First-principles data

PBEsol ΔSCF on r2SCAN+rVV10 geometries predicts that a C atom (in CO2; bonded to 2 O, and to O of the surface) of reacted CO2 (inserted into a surface Si-O bond) on non-crystalline SiO2 carrying 4.1 OH per nm² of surface (θ = 0.69 nm⁻²) (remark: its lab check passed, but had no case like this; one small patch, and a learned potential made the glass; the surface is metastable, as it has a lower form; other products may be lower; less sure, as electrons probably drifted into a level that the hole pulls down) has a binding energy Eb of the carbon 1s level with respect to the vacuum level of the surface without adsorbates (calibrated to one measured line) of 296.43 eV.
RPBE ΔSCF on r2SCAN+rVV10 geometries gives a C atom (in C3H9Si; bonded to 3 H and Si; one of 3 alike) of the adsorbed product of the step SiMe3(NMe2) → SiMe3* + NMe2* on clean (0001) surface of ruthenium (θ = 0.99 nm⁻²) (remark: its lab check passed, but had no case like this; the product may have lower forms) a BE(C 1s) relative to the Fermi edge with single-line experimental calibration of 283.40 eV.
HSE06 ΔSCF on r2SCAN+rVV10 geometries predicts that a C atom (bonded to O and Mo, and to O of the surface) of intact adsorbed Mo(CO)6 on hydroxylated m-HfO2(-111) slab with 2.3 singly coordinated and 2.3 bridge-bonded OH groups per nm² of surface (θ = 0.76 nm⁻²) (remark: its lab check passed, but had no case like this; a bond of the surface opens; less sure, as electrons probably drifted into a level that the hole pulls down) has a binding energy Eb of the carbon 1s level with respect to the vacuum level of the surface without adsorbates (calibrated to one measured line) of 292.47 eV.
RPBE ΔSCF on r2SCAN+rVV10 geometries gives a C atom (in C4F4; bonded to 2 C, and to 3 Mo of the surface) of reacted hexafluorobutadiene (split into C4F4 (on Mo) and 2 × F (on Mo)) on bare Mo(110) (coverage 0.89 per nm²) (remark: its lab check passed, but had no case like this; other products may be lower) a BE(C 1s) relative to the Fermi edge with single-line experimental calibration of 283.68 eV.
HSE06 ΔSCF on r2SCAN+rVV10 geometries predicts that a C atom (in C4H10Al; bonded to 2 H, C and Al; one of 2 alike) of the adsorbed product of the step Si-H* + AlEt3 → Si-AlEt2* + C2H6 on Si(100)-(2×1) with two H atoms per dimer, one at each end (θ = 0.85 nm⁻²) (remark: its lab check passed, but had no case like this; the product may have lower forms) has a binding energy Eb of the carbon 1s level with respect to the vacuum level of the surface without adsorbates (calibrated to one measured line) of 288.36 eV.
r2SCAN ΔSCF on r2SCAN+rVV10 geometries gives a C atom (bonded to H, 2 C and Ru, and to Ir of the surface) of intact adsorbed RuCp2 on p(2×2)-O/Ir(111) (0.25 ML, fcc hollow) (θ = 0.98 nm⁻²) (remark: its lab check passed, but had no case like this; partly dissociated, with a bond stretched by over 18%) a BE(C 1s) relative to the Fermi edge with single-line experimental calibration of 284.98 eV.
r2SCAN ΔSCF on r2SCAN+rVV10 geometries predicts that a C atom (bonded to 3 H and C) of intact adsorbed EtCOOH on clean (110) surface of tungsten (θ = 0.88 nm⁻²) (remark: its lab check passed, but had no case like this) has a BE(C 1s) relative to the Fermi edge with single-line experimental calibration of 284.58 eV.
r2SCAN ΔSCF on r2SCAN+rVV10 geometries predicts that a C atom (bonded to H, O and 2 C) of intact adsorbed iPrOH on non-crystalline Al2O3 carrying 7.2 OH per nm² of surface (θ = 0.90 nm⁻²) (remark: one small patch, and a learned potential made the glass; the surface is metastable, as it has a lower form) has a binding energy Eb of the carbon 1s level with respect to the vacuum level of the surface without adsorbates (calibrated to one measured line) of 292.55 eV.